Simulation summary

formula & case & functional & remark & result \\
\hline
bare Cu(111) surface & reaction C4H7O2* → C3H7* + CO2 at a full inhibitor layer of butanoic acid (bound by nPrCOOH → C4H7O2* + ½ H2; 6.1 per nm²), supercell area of 1.48 nm² & optB88-vdW//r²SCAN+rVV10 & r2SCAN+rVV10 missed its lab check on layers' densities and losses & activation barrier 2.82 eV; ΔE_rxn to the separated products 2.08 eV \\
TiN (100), bare & reaction [C8H17O3P]H* + MoO2Cl2 → [C8H17O3P]MoOCl2(OH)* at a full inhibitor layer of octylphosphonic acid (bound by OctPO3H2 → PC8H18O3* + ½ H2; 5.0 per nm²), less one molecule per cell,, in-plane cell area 1.78 nm², pressure of the gas 10 Pa & transition-state theory on rev-vdW-DF2//r²SCAN+rVV10 & not checked against measurements; a higher saddle may lie on the way; from a constrained structure, not a true saddle; its electronic state is in doubt; the product can fall back, so it assumes a further step that takes 1 s; the top may be a constrained point on the way into the layer; with estimated vibrations & log10 of the site-normalized net reaction rate in s⁻¹ at 250 °C, with competing channels neglected -4.4; log10 of the site-normalized net reaction rate in s⁻¹ at 400 °C, with competing channels neglected -6.4; log10 of the site-normalized net reaction rate in s⁻¹ at 550 °C, with competing channels neglected -7.8 \\
amorphous SiO2 with 4.1 OH/nm² & tricarbonyl(trimethylenemethane)ruthenium adsorbed on a full inhibitor layer of phenol (bound by phenol + OH* → C6H5O* + H2O; 4.1 per nm²), less one molecule per cell,, supercell area of 1.45 nm² & ωB97M-V//r²SCAN+rVV10 & not checked against measurements; one patch of a glass that a learned potential made; the slab has a lower form & adsorption energy of the intact molecule, negative when bound -0.72 eV \\
bare cubic TaN(100), distorted & reaction MoCl5 → MoCl4* + Cl* at a full inhibitor layer of (dimethylamino)trimethylsilane (bound by SiMe3(NMe2) → SiC5H14N* + ½ H2; 1.9 per nm²), less one molecule per cell,, 1.54 nm² cell & optB88-vdW//r²SCAN+rVV10 & not checked against measurements; its electronic state is in doubt; the ideal slab's distortion is peculiar to this cell & E_TS − E(separated reactants) -6.43 eV; activation barrier relative to the adsorbed state 0.69 eV; transition-state destabilization by the inhibitor (positive if raised), inhibited minus uninhibited surface at their respective best sites 0.31 eV; E(adsorbed products) − E(separated reactants) -7.24 eV \\
amorphous MoO3 with 4.1 OH per nm² (a model of molybdenum's native oxide), carrying the product of O-H* + Ru(dmpd)2 → O-Ru(dmpd)* + Hdmpd & reaction Ru(dmpd)* + H2 → RuH(dmpd)* + H* (with that H on an atom that held the fragment), 1.46 nm² cell & rev-vdW-DF2//r²SCAN+rVV10 & not checked against measurements; one patch of a glass that a learned potential made; the precursor's own reaction is doubtful & E(adsorbed products) − E(separated reactants) -0.37 eV \\
TiC (100), bare & RuO4 adsorbed, supercell area of 1.21 nm² & rev-vdW-DF2//r²SCAN+rVV10 & not checked against measurements; a structure isn't fully relaxed & adsorption energy of the intact molecule, negative when bound -3.92 eV \\
a-Si3N4 slab terminated by NH2 (4.3 nm⁻²) and NH (4.3 nm⁻²) & tricarbonyl(trimethylenemethane)ruthenium adsorbed on a full inhibitor layer of 1,2-ethanedithiol (bound by ethanedithiol + NH2* → C2H5S2* + NH3; 3.4 per nm²), in-plane cell area 1.16 nm², pressure of the gas 10 Pa & transition-state theory on r²SCAN+rVV10 & not checked against measurements; one patch of a glass that a learned potential made; the reference layer relaxed to a lower form; the slab has a lower form; with estimated vibrations & log10(equilibrium coverage) of the molecularly adsorbed species at 250 °C, as a fraction of sites and with reactions neglected -9.4 \\
hydroxylated monoclinic HfO2(-111) surface with 2.3 terminal and 2.3 bridging OH groups per nm² & reaction MoCl5 → MoCl4* + Cl*, supercell area of 1.31 nm² & optB88-vdW//r²SCAN+rVV10 & r2SCAN+rVV10 missed its lab check on barriers; a higher saddle may lie on the way; an unconfirmed saddle; includes a rearrangement of the surface; other bonds change too; the saddle covers only part of the step; the saddle may be that of another motion & activation barrier relative to the adsorbed state 0.29 eV \\
bare Ru(0001) surface & H2O adsorbed on a full inhibitor layer of (diethylamino)trimethylsilane (bound by SiMe3(NEt2) → SiC7H18N* + ½ H2; 1.9 per nm²), in-plane cell area 1.57 nm², pressure of the gas 10 Pa & transition-state theory on r²SCAN+rVV10 & this method missed its lab check on layers' densities and losses; includes a rearrangement of the surface & log10(equilibrium coverage) of the molecularly adsorbed species at 250 °C, as a fraction of sites and with reactions neglected -10.0 \\
model ruthenium native oxide, disordered RuO2 on Ru(0001), OH density 3.8 per nm² & reaction Ta(NMe2)5 → C10H29N5Ta* + H* (by C-H scission; Ta(NMe2)5 = pentakis(dimethylamido)tantalum), supercell area of 1.57 nm² & optB88-vdW//r²SCAN+rVV10 & r2SCAN+rVV10 missed its lab check on barriers; its electronic state is in doubt; one patch of a glass that a learned potential made; other bonds change too & activation barrier relative to the adsorbed state 1.04 eV; E_TS − E(separated reactants) -1.43 eV \\
amorphous Al2O3 with 7.2 OH per nm² & reaction [C6H6N]* + WOCl4 → Cl* + [C6H6N]WOCl3 at a full inhibitor layer of aniline (bound by aniline + OH* → C6H6N* + H2O; 4.5 per nm²), 1.11 nm² cell, gas at 10 Pa & transition-state theory on r²SCAN+rVV10 & not checked against measurements; from a constrained structure, not a true saddle; one patch of a glass that a learned potential made; the constraint may raise the top; the slab has a lower form; with estimated vibrations & Arrhenius activation energy referenced to the adsorbed state at 400 °C 2.15 eV; log10 of the attempt frequency for reaction from the adsorbed state in s⁻¹ at 400 °C 12.8; log10 k_fwd (k_fwd in s⁻¹, adsorbed reactant) at 400 °C -3.3; log10 of the reaction probability at 400 °C -17.2 \\
bare W(110) surface & reaction Mo(MeCp)(CO)2(NO) → Mo(MeCp)(CO)(NO)* + CO* (Mo(MeCp)(CO)2(NO) = dicarbonyl(methylcyclopentadienyl)(nitrosyl)molybdenum) at a full inhibitor layer of butanethiol (bound by BuSH → C4H9S* + ½ H2; 6.1 per nm²), supercell area of 1.48 nm² & r²SCAN+rVV10 & not checked against measurements; the inhibitors move aside, over an unknown barrier; the top may be a constrained point on the way into the layer & E_TS − E(separated reactants) 4.65 eV; transition-state destabilization by the inhibitor (positive if raised), inhibited minus uninhibited surface at their respective best sites 11.26 eV \\
bare Pt(111) surface & reaction MoCl5 → MoCl4* + Cl* at a full inhibitor layer of pyridine (bound by pyridine → C5H4N* + ½ H2; 4.2 per nm²), supercell area of 1.67 nm² & rev-vdW-DF2//r²SCAN+rVV10 & not checked against measurements; a product has no bond to the surface, and might desorb & E(adsorbed products) − E(separated reactants) -0.99 eV \\
H/Si0.5Ge0.5(100)-(2×1) (two H per dimer, one on each atom) & bis(cyclopentadienyl)ruthenium adsorbed, in-plane cell area 1.22 nm², pressure of the gas 10 Pa & transition-state theory on HSE06-D3(BJ)//r²SCAN+rVV10 & not checked against measurements; one random arrangement of the alloy & log10(equilibrium coverage) of the molecularly adsorbed species at 250 °C, as a fraction of sites and with reactions neglected -6.3 \\
Mo(110), with half a layer of O in threefold hollows (2×1) & reaction [C4H9S]* + HfCl4 → Cl* + [C4H9S]HfCl3 at a full inhibitor layer of butanethiol (bound by BuSH → C4H9S* + ½ H2; 5.0 per nm²), 1.82 nm² cell, gas at 10 Pa & transition-state theory on optB88-vdW//r²SCAN+rVV10 & not checked against measurements; from a constrained structure, not a true saddle; the products lie above the transition state; the top may be a constrained point on the way into the layer; with estimated vibrations & log10 of the site-normalized net reaction rate in s⁻¹ at 150 °C, with competing channels neglected -10.6; log10 of the site-normalized net reaction rate in s⁻¹ at 250 °C, with competing channels neglected -8.6; log10 of the site-normalized net reaction rate in s⁻¹ at 350 °C, with competing channels neglected -7.2 \\
model native oxide of W: a-WO3, 4.1 OH nm⁻² & MoO2Cl2 adsorbed on a full inhibitor layer of 3-hexyne (bound by hexyne + H* → C6H11*; 2.7 per nm²), supercell area of 1.46 nm² & rev-vdW-DF2//r²SCAN+rVV10 & not checked against measurements; one patch of a glass that a learned potential made & adsorption energy of the intact molecule, negative when bound -0.44 eV \\
Ge(100)-(2×1), with one H on each dimer atom & reaction Ge-H* + Ru(EtCp)2 → Ge-Ru(EtCp)* + EtCpH (Ru(EtCp)2 = bis(ethylcyclopentadienyl)ruthenium), 1.28 nm² cell, gas at 10 Pa & transition-state theory on rev-vdW-DF2//r²SCAN+rVV10 & this method missed its lab check on sticking probabilities; a lower path may exist; with estimated vibrations & log10 k_fwd (k_fwd in s⁻¹, adsorbed reactant) at 250 °C -1.0 \\
amorphous Ta2O5 with 4.7 OH/nm² & MoCl5 adsorbed on a full inhibitor layer of trimethoxy(propyl)silane (bound by Si(nPr)(OMe)3 + H* → SiC5H13O2* + CH4O; 1.6 per nm²), less one molecule per cell,, in-plane cell area 1.27 nm², pressure of the gas 10 Pa & transition-state theory on r²SCAN+rVV10 & not checked against measurements; one patch of a glass that a learned potential made; the slab has a lower form; with estimated vibrations & log10(equilibrium coverage) of the molecularly adsorbed species at 400 °C, as a fraction of sites and with reactions neglected -3.2 \\
bare Co(0001) & reaction CoCp2 → C10H9Co* + H* (by C-H scission; CoCp2 = bis(cyclopentadienyl)cobalt) at a full inhibitor layer of acetic acid (bound by AcOH → C2H3O2* + ½ H2; 6.8 per nm²), less one molecule per cell,, 1.47 nm² cell, gas at 10 Pa & transition-state theory on rev-vdW-DF2//r²SCAN+rVV10 & not checked against measurements; its electronic state is in doubt; the inhibitors move aside, over an unknown barrier; with estimated vibrations & Arrhenius activation energy referenced to the adsorbed state at 250 °C 1.00 eV; log10 k_fwd (k_fwd in s⁻¹, adsorbed reactant) at 250 °C 1.6 \\